Simulation summary

## C₃H₆O (P2₁/c, #14)
DFT-LDA results
remark: doubtful: it includes the strain energy of another functional's geometry
E_form: -0.36 eV per atom

## Sr₂Ba₂Mg₂P₂BiSb (Cm, #8)
r2SCAN meta-GGA results
E_form: -1.10 eV per atom

## IrSnTe₄ (P2/m, #10)
r2SCAN+D3(BJ)-ATM results
E_form: -0.27 eV per atom

## YLuLa₂O₆ (P-3m1, #164)
DFT-LDA results
remark: doubtful: it includes the strain energy of another functional's geometry
E_form: -3.49 eV per atom

## Sr₂SnPtO₆ (Fm-3m, #225)
DFT (PBEsol) results
E_form: -1.86 eV per atom

## In₂AlSb₂As (Cm, #8)
r2SCAN meta-GGA results
E_form: -0.31 eV per atom

## Na₂AgF₃ (P-3m1, #164)
HSE06 hybrid DFT results
E_form: -2.25 eV per atom

## Cu₃AgZn₂Si₂Te₈ (C2, #5)
DFT (PBEsol) results
E_form: -0.12 eV per atom